Computed values

r2SCAN predicts that InPaGe₂O₈ (I4̄m2, No. 119) has a distance to the next valence band of 0.02 eV. r2SCAN predicts that chalcopyrite MgSiAs₂ (I4̄2d, No. 122) has a distance to the next valence band of 0.21 eV. r2SCAN gives tetragonal CdP₂ a distance to the next valence band of 0.13 eV. r2SCAN predicts that YAgS₂ (P4̄2₁m, No. 113) has a distance to the next valence band of 0.46 eV. r2SCAN gives Ca2MgSe3 (Immm) a distance to the next valence band of 0.00 eV. r2SCAN gives alpha-PbO2-type MgF₂ a distance to the next valence band of 0.00 eV. r2SCAN predicts that NdPmO2Se (P3m1) has a distance to the next valence band of 0.00 eV. r2SCAN+rVV10 gives Fr₂SnCl₆ (Fm3̄m, No. 225) a distance to the next valence band of 0.00 eV. r2SCAN+rVV10 gives C₁₂H₁₈N₈O₂ (P1̄, No. 2) a distance to the next valence band of 0.10 eV. r2SCAN+rVV10 predicts that BaS₃ (P4̄2₁m, No. 113) has a distance to the next valence band of 0.00 eV. r2SCAN gives LiCl (P6₃mc, No. 186) a distance to the next valence band of 0.00 eV. r2SCAN+rVV10 predicts that C₄H₈ClLiO₂ (P2₁2₁2₁, No. 19) has a distance to the next valence band of 0.00 eV. r2SCAN+rVV10 gives AgAlCl₄ (I4̄, No. 82) a distance to the next valence band of 0.03 eV. r2SCAN gives Ag3PSe4 (P-43n) a distance to the next valence band of 0.00 eV. r2SCAN gives Li₂CdGeF₈ (Cmmm, No. 65) a distance to the next valence band of 0.57 eV. r2SCAN gives AgCu₂TaS₄ (I4̄2m, No. 121) a distance to the next valence band of 0.00 eV.